Compound	Space group	Theory	Result
LaRuZn₄	No. 51	r2SCAN	Fermi-level DOS projected onto La 5d orbitals (per eV per La atom) 0.67; Fermi-level DOS projected onto La 4f orbitals (per eV per La atom) 0.12; Fermi-level DOS projected onto Ru 4d orbitals (per eV per Ru atom) 0.63; Fermi-level DOS projected onto Zn 3d orbitals (per eV per Zn atom) 0.009
AlB₆O₁₈ScSr₆	No. 148	r2SCAN	EFG V_zz (B) 2.70 ×10²¹ V/m²; B-site field-gradient asymmetry parameter 0.17; B quadrupolar coupling constant C_Q (absolute value) 2.65 MHz; frequency of the uppermost B NQR line 1.33 MHz
Al₃Cu₂Hf₂	No. 63	r2SCAN	volume per atom 16 Å³ per atom
Ba₂O₆VY	No. 225	r2SCAN	volume per atom 14 Å³ per atom
Be2Cm2GeO7	P-421m	r2SCAN	Be–O nearest-neighbor distance 1.57 Å; Ge–O nearest-neighbor distance 1.75 Å; Cm–O nearest-neighbor distance 2.35 Å
BBr₆Sc₄	No. 55	HSE06	theoretical E_g 0.0 eV
C₁₆H₁₉FO	No. 4	r2SCAN+rVV10	EFG V_zz (O) -16.8 ×10²¹ V/m²; O-site field-gradient asymmetry parameter 0.31; O quadrupolar coupling constant C_Q (absolute value) 10.4 MHz; frequency of the uppermost O NQR line 3.07 MHz; EFG V_zz (F) 27.6 ×10²¹ V/m²; F-site field-gradient asymmetry parameter 0.02
Rb2Tl2CdBr6	C2/m	r2SCAN+rVV10 shifted to the HSE06 gap	refractive index n (λ → ∞) 1.89; high-frequency relative permittivity 3.59; RI at 589 nm 1.96; Δn (long-wavelength limit) 0.022; Δn at 589 nm 0.030; Abbe's number 19
MgPdPt₄	No. 11	r2SCAN	real relative permittivity (n² − k²) at 633 nm -15; imaginary dielectric function ε_2(633 nm) 19
C₁₁H₁₄N₂O₃Pt	No. 2	r2SCAN+rVV10	Bader partial charge averaged over N sites -0.96 e; Bader partial charge averaged over H sites 0.11 e; Bader partial charge averaged over Pt sites 0.50 e; Bader partial charge averaged over C sites 0.28 e; Bader partial charge averaged over O sites -1.07 e
AlNiPtRh	No. 119	r2SCAN	free-carrier plasma frequency 5.23 eV; Fermi-surface rms average of v_F 5.03 ×10⁵ m/s; ρ_0 × λ 12.2 ×10⁻¹⁶ Ω m²; minimum plasma frequency 4.66 eV; max. plasma freq. 6.20 eV; resistivity–mean free path product along the best axis 9.66 ×10⁻¹⁶ Ω m²
C19H13BrO3S	P-1	r2SCAN+rVV10	DOS effective mass m_d* of the conduction band 3.4 mₑ; N_c at 300 K 1.6e+20 per cm³; CB1–CB2 separation 0.08 eV; hole effective mass m_h* 16 mₑ; effective hole mass for density of states calculations 9.0 mₑ; effective valence band density of states (300 K) 6.8e+20 per cm³
MnNiRhSn	No. 119	r2SCAN	modulus of rigidity 58.2 GPa; Young modulus 156 GPa; Poisson's ratio σ 0.34; crystallographic density D_x 9.54 g cm⁻³; bulk modulus under hydrostatic loading 162 GPa; universal anisotropy index (5G_V/G_R + K_V/K_R − 6) 2.3
Sr5Ag4In	P4/mmm	r2SCAN	Sr–Ag nearest-neighbor distance 3.37 Å; Sr–In nearest-neighbor distance 3.49 Å
BrRbTe₂Th	No. 11	r2SCAN+rVV10	VBM-referenced center of mass of the occupied Te 5s partial DOS -9.63 eV; 5p-projected electron count per Te site in the occupied bands 4.6; VBM-referenced center of mass of the occupied Te 5p partial DOS -1.22 eV; 4p-projected electron count per Br site in the occupied bands 5.4; VBM-referenced center of mass of the occupied Br 4p partial DOS -2.65 eV
Te₄Ti₅	No. 87	r2SCAN	logarithmic derivative of the magnetic moment with respect to volume 2.28; bulk modulus under hydrostatic loading 38.6 GPa
Ir₂TcW	No. 63	r2SCAN	reflectance at a wavelength of 450 nm 61 %; reflectance at a wavelength of 550 nm 57 %; reflectance at a wavelength of 633 nm 55 %; reflectance at a wavelength of 650 nm 55 %
MgNi₆Zr₅	No. 71	r2SCAN	unscreened free-carrier plasma energy ħω_p 3.22 eV; smallest eigenvalue of the unscreened plasma frequency tensor 2.70 eV; first (lowest) plasmon energy 13.97 eV; solar absorptance of an opaque sample 43 %; visible light transmittance of a 10 nm film 28 %; hyperbolic window width 0.00 eV
AgCa₂Zn	No. 11	r2SCAN	C44 23.0 GPa; C55 12.4 GPa; C66 19.1 GPa; C15 -0.6 GPa; C25 -1.3 GPa; C35 4.3 GPa
Rh2Pt3Cu	P4/mmm	r2SCAN	density of states at the Fermi level with spin-orbit coupling 1.10 per eV per atom; spin-orbit-corrected cohesive energy E_coh 5.04 eV/atom
Sc4NiCu2Ga	R-3m	r2SCAN	free-carrier plasma frequency 4.50 eV; Fermi-surface rms average of v_F 4.35 ×10⁵ m/s; ρ_0 × λ 11.1 ×10⁻¹⁶ Ω m²; minimum plasma frequency 4.27 eV; max. plasma freq. 4.62 eV; resistivity–mean free path product along the best axis 10.6 ×10⁻¹⁶ Ω m²
Cl₇Na₃Sn₂	No. 36	r2SCAN+rVV10	formation enthalpy -1.6 eV/atom
CSnTiZr	No. 186	r2SCAN	400–700 nm absorption cross section per volume of a sphere in water in the small-particle limit 13 μm²/μm³; 700–1350 nm absorption cross section per volume of a sphere in water in the small-particle limit 6.7 μm²/μm³
AgLiO₄S	No. 82	r2SCAN	basal-plane hole effective mass 12 mₑ; c-axis hole mass m_h,c 5.3 mₑ
Cu₂FeLa₆	No. 14	r2SCAN	EFG V_zz (Fe) -4.46 ×10²¹ V/m²; Fe-site field-gradient asymmetry parameter 0.24; EFG V_zz (Cu) -2.42 ×10²¹ V/m²; Cu-site field-gradient asymmetry parameter 0.89; Cu quadrupolar coupling constant C_Q (absolute value) 12.9 MHz; frequency of the uppermost Cu NQR line 7.23 MHz
FeAsO4	P6422	r2SCAN+U	3d-projected electron count per Fe site in the occupied bands 5.7; VBM-referenced center of mass of the occupied Fe 3d partial DOS -4.95 eV; 4s-projected electron count per As site in the occupied bands 0.5; VBM-referenced center of mass of the occupied As 4s partial DOS -8.81 eV; 4p-projected electron count per As site in the occupied bands 1.1; VBM-referenced center of mass of the occupied As 4p partial DOS -4.56 eV
Ag4HfSe4	I-42m	r2SCAN + SOC	SOC-induced valence-band spin splitting 63 meV; k-linear spin-splitting coefficient of the valence band 0.70 eV Å; spin splitting of the conduction band 0.00 meV
Br₆CsPaRb	No. 163	r2SCAN+rVV10	distance to the convex hull 66 meV/atom; cohesive energy 3.79 eV/atom; crystallographic density D_x 4.07 g cm⁻³; DFT+SOC formation energy -1.860 eV/atom
FLuO₃Se	No. 14	r2SCAN	Se–O nearest-neighbor distance 1.68 Å; Lu–F nearest-neighbor distance 2.15 Å
C22H30O6S2	P-1	r2SCAN+rVV10	3p-projected electron count per S site in the occupied bands 1.7; VBM-referenced center of mass of the occupied S 3p partial DOS -7.36 eV
Ag₃Cl₂Po₂	No. 12	r2SCAN+rVV10	Ag–Cl nearest-neighbor distance 2.66 Å; Ag–Po nearest-neighbor distance 2.89 Å
SrNi4Ge4	I4/m	r2SCAN	Im ε_inter at ħω = 3 eV 12; Im ε_inter at ħω = 5 eV 9.4